Formula & System & Method & Remark & Formation energy ΔE$_{f}$ with respect to gaseous H$_{2}$O and H$_{2}$ [eV] & Adsorption energy difference from the bare surface (positive if weaker) [eV] \\
\hline
O adatom on Mo(321) already carrying 7.2 Cl atoms/nm² & supercell area of 1.11 nm² & RPBE//rev-vdW-DF2 & the same calculation in rev-vdW-DF2 missed its lab check on clean surfaces & -0.76 & 0.66 \\